Th3HfSb5 [P6_3/mcm] by r²SCAN+rVV10 -> magnetic moment per atom 0.00 Bohr magnetons per atom